Calculated properties

In7AlP7As in Pm, No. 6, point defect As_P× (site 2 of 7), 32-atom supercell, referenced to the pure elements by DFT (PBEsol) → formation energy E_f 0.12 eV
Hf3Zr2Ti2N7 in C2/m, (100) surface, 9.8 Å film by DFT-LDA (remark: doubtful: it includes the strain energy of another functional's geometry) → surface energy σ 2.35 J m⁻²
CoAsTe in P213, No. 198 by DFT (r2SCAN) → a 5.989 Å
Co2Ni3Cu in P-3m1, No. 164 by DFT (PBEsol) → density of electronic states g(E) within roughly 0.4 eV on either side of the Fermi level 1.224 states/eV per atom, spin polarization near E_F -62.09 %, max. atomic spin moment m_s 1.698 Bohr magnetons
InAlS2 in Ima2, Ge substituting for Al, 1 in 8 by DFT (PBEsol) (remark: doubtful) → substitution energy 2.78 eV
BaTlSb in P63mc, (11-20) surface, 9.7 Å film by vdW-DF3-opt2 → E_vac − E_CBM 2.94 eV
Na2PbMnCl6 in R3, No. 146, point defect Cr_Mn, 1 in every 4 substituted by hybrid DFT (HSE06) (remark: doubtful) → computed largest gap near E_F 2.289 eV, computed energy separation between the highest filled and lowest empty states 2.289 eV
TlTaF6 in Fm-3m, No. 225, point defect Zr_Ta, 1 in every 4 substituted by DSH (remark: doubtful: the result may owe much to the strain of another method's geometry) → computed largest gap near E_F 4.493 eV, computed energy separation between the highest filled and lowest empty states 1.982 eV
IrCoCuSi in F-43m, Pd substituting for Cu, 1 in 8 by DFT (r2SCAN) → substitution energy 1.16 eV
BaCaS2 in P63/mmc, No. 194 by DFT (PBEsol) → average volume per atom 26.4 Å3/atom
ReGe5N6O3 in P1, No. 1, middle dopant–dopant configuration by hybrid DFT (HSE06) → computed largest gap near E_F 2.023 eV, computed energy separation between the highest filled and lowest empty states 1.748 eV, total spin moment per cell 2 Bohr magnetons, max. atomic spin moment m_s 0.461 Bohr magnetons, energy of the pair relative to the two isolated defects -0.241 eV
Hf3Rh2NiGa3 in P31m, No. 157 by hybrid DFT (HSE06) → density of electronic states g(E) within roughly 0.4 eV on either side of the Fermi level 0.369 states/eV per atom
V3SnGe5 in C2, No. 5 by DFT (PBEsol) → heat of formation -0.17 eV/atom
GaBPAs in R3m, No. 160, point defect V_P×, (0001) biaxial strain ε = -1.2% (indexed on the ordered crystal's axes), 28 atoms per cell by DD-r²SCANH → computed energy separation between the highest filled and lowest empty states 0.638 eV, total spin moment per cell 1 Bohr magnetons, max. atomic spin moment m_s 0.314 Bohr magnetons
AsP in P2/m, No. 10, 2D slab, N = 2 layers by optB88-vdW → E_vac − E_CBM 4.24 eV
TiMo2SiC4 in P3m1, No. 156, point defect V_C× (next to 1 Mo and 3 Ti), periodic cell with 32 atoms by DFT (r2SCAN) (remark: doubtful: the cell, or its vacuum, may be too small for this result) → density of electronic states g(E) within roughly 0.4 eV on either side of the Fermi level 0.265 states/eV per atom
Ca2PtPd3Ga4 in P-4m2, No. 115 by DFT (r2SCAN) → density of electronic states g(E) within roughly 0.4 eV on either side of the Fermi level 0.440 states/eV per atom
Ca4In3 in R-3, No. 148, (11-20) surface plane, thickness t = 14.5 Å by hybrid DFT (HSE06) → density of electronic states g(E) within roughly 0.2 eV on either side of the Fermi level 0.601 states/eV per atom
K2Ag2GeSe4 in Fddd, (010) surface, 6.8 Å film by DFT (PBEsol) → E_vac − E_VBM 4.87 eV
AlGa3PAs2Sb in P1, No. 1 by SCAN (remark: doubtful: it includes the strain energy of another functional's geometry) → ΔH_mix relative to Ga4PAs2Sb (I-4) and Al4PAs2Sb (I-4) 2.974 meV/atom
RbScHgF6 in P312 by SOGGA → heat of formation -2.82 eV/atom
In2Al3As5 in Cm, No. 8, point defect In_Al× (site 3 of 3), 30-atom supercell, referenced to the pure elements by r²SCAN+D4 (remark: doubtful: it includes the strain energy of another functional's geometry) → formation energy E_f 0.46 eV
MgAu7Al2 in I4/mmm, No. 139 by DFT (r2SCAN) → heat of formation -0.35 eV/atom
YHBrI, point defect V_Y× in a sheet, periodic cell with 36 atoms by DFT (r2SCAN) → total spin moment per cell 3 Bohr magnetons